Calculated properties

compound	space group	theory	remark	density of states within about 0.4 eV of the Fermi level [states/eV per atom]
Hf3In	Fmmm	hybrid DFT (HSE06)	doubtful: the average over energy may be far from the value at the Fermi level itself, and can even change the other way	0.607